DFT results

formula, symmetry, system, functional, remark, diffusion barrier along [010] without ZPE correction [eV], E_m along [010] (with ZPE) [eV]
TiSi, Pnma, He migration by the interstitial mechanism, r2SCAN, not checked against measurements, 0.34, 0.35
orthorhombic molybdenum mononitride, Pnma, "interstitial Cl diffusion, at rest Cl takes a site of N and pushes that atom out", r2SCAN, "not checked against measurements; the small cell strains the interstitial, raising its energy; the small cell strains the saddle, raising its energy; an unconverged hop may be higher; a lower path may have been missed", 4.92, 4.91